Calculated properties

O4SeSr (space group No. 14)
functional: r²SCAN
O a-axis RMS displacement at 298 K: 0.117 Å
root-mean-square displacement of oxygen atoms along b at 298 K: 0.125 Å
O c-axis RMS displacement at 298 K: 0.116 Å

CdGaNO (space group No. 29)
functional: r²SCAN
O a-axis RMS displacement at 298 K: 0.089 Å
root-mean-square displacement of oxygen atoms along b at 298 K: 0.074 Å
O c-axis RMS displacement at 298 K: 0.099 Å
N a-axis RMS displacement at 298 K: 0.070 Å
root-mean-square displacement of nitrogen atoms along b at 298 K: 0.079 Å
N c-axis RMS displacement at 298 K: 0.070 Å

Ba3Cu2Rb2S10Sb2 (space group No. 12)
functional: r²SCAN+rVV10
Rb a-axis RMS displacement at 298 K: 0.144 Å
root-mean-square displacement of rubidium atoms along b at 298 K: 0.140 Å
Rb c-axis RMS displacement at 298 K: 0.151 Å
Ba a-axis RMS displacement at 298 K: 0.114 Å
root-mean-square displacement of barium atoms along b at 298 K: 0.145 Å
Ba c-axis RMS displacement at 298 K: 0.107 Å

CoFe8O16Zn3 (space group No. 115)
functional: r²SCAN+U
O c-axis RMS displacement at 298 K: 0.071 Å
square root of the mean-square displacement (MSD) of O along an axis normal to c at 298 K: 0.070 Å

BiMgO5P (space group No. 14)
functional: r²SCAN
P a-axis RMS displacement at 298 K: 0.073 Å
root-mean-square displacement of phosphorus atoms along b at 298 K: 0.062 Å
P c-axis RMS displacement at 298 K: 0.067 Å
O a-axis RMS displacement at 298 K: 0.094 Å
root-mean-square displacement of oxygen atoms along b at 298 K: 0.089 Å
O c-axis RMS displacement at 298 K: 0.093 Å

Ba2FeS3 (space group No. 62)
functional: r²SCAN+rVV10
S a-axis RMS displacement at 298 K: 0.096 Å
root-mean-square displacement of sulfur atoms along b at 298 K: 0.100 Å
S c-axis RMS displacement at 298 K: 0.100 Å

AlCCr2 (space group No. 160)
functional: r²SCAN
Cr c-axis RMS displacement at 298 K: 0.055 Å
square root of the mean-square displacement (MSD) of Cr along an axis normal to c at 298 K: 0.055 Å
Al c-axis RMS displacement at 298 K: 0.063 Å
square root of the mean-square displacement (MSD) of Al along an axis normal to c at 298 K: 0.074 Å
C c-axis RMS displacement at 298 K: 0.068 Å
square root of the mean-square displacement (MSD) of C along an axis normal to c at 298 K: 0.059 Å

Sb2ScZr3 (space group No. 107)
functional: r²SCAN
Sc c-axis RMS displacement at 298 K: 0.078 Å
square root of the mean-square displacement (MSD) of Sc along an axis normal to c at 298 K: 0.093 Å
Zr c-axis RMS displacement at 298 K: 0.071 Å
square root of the mean-square displacement (MSD) of Zr along an axis normal to c at 298 K: 0.099 Å
Sb c-axis RMS displacement at 298 K: 0.069 Å
square root of the mean-square displacement (MSD) of Sb along an axis normal to c at 298 K: 0.082 Å

AlCuGeSe4 (space group No. 82)
functional: r²SCAN
Cu c-axis RMS displacement at 298 K: 0.131 Å
square root of the mean-square displacement (MSD) of Cu along an axis normal to c at 298 K: 0.125 Å
Al c-axis RMS displacement at 298 K: 0.096 Å
square root of the mean-square displacement (MSD) of Al along an axis normal to c at 298 K: 0.105 Å
Ge c-axis RMS displacement at 298 K: 0.095 Å
square root of the mean-square displacement (MSD) of Ge along an axis normal to c at 298 K: 0.093 Å

K2O2Sn (space group No. 19)
functional: r²SCAN
O a-axis RMS displacement at 298 K: 0.126 Å
root-mean-square displacement of oxygen atoms along b at 298 K: 0.114 Å
O c-axis RMS displacement at 298 K: 0.139 Å

CaO2SSn (space group No. 99)
functional: r²SCAN
Ca c-axis RMS displacement at 298 K: 0.088 Å
square root of the mean-square displacement (MSD) of Ca along an axis normal to c at 298 K: 0.080 Å
Sn c-axis RMS displacement at 298 K: 0.071 Å
square root of the mean-square displacement (MSD) of Sn along an axis normal to c at 298 K: 0.063 Å
O c-axis RMS displacement at 298 K: 0.094 Å
square root of the mean-square displacement (MSD) of O along an axis normal to c at 298 K: 0.076 Å

Ba4IrO6 (space group No. 167)
functional: r²SCAN
Ba c-axis RMS displacement at 298 K: 0.087 Å
square root of the mean-square displacement (MSD) of Ba along an axis normal to c at 298 K: 0.091 Å
Ir c-axis RMS displacement at 298 K: 0.062 Å
square root of the mean-square displacement (MSD) of Ir along an axis normal to c at 298 K: 0.067 Å
O c-axis RMS displacement at 298 K: 0.090 Å
square root of the mean-square displacement (MSD) of O along an axis normal to c at 298 K: 0.096 Å